Calculated properties

[HSE06 with spin–orbit coupling] Ag2CdSiTe4 [#121], electron transport: Seebeck coefficient S at T = 900 K and doping concentration 1e+18 cm⁻³ = -441 uV/K, Seebeck coefficient S at T = 900 K and doping concentration 1e+19 cm⁻³ = -267 uV/K, Seebeck coefficient S at T = 900 K and doping concentration 1e+20 cm⁻³ = -153 uV/K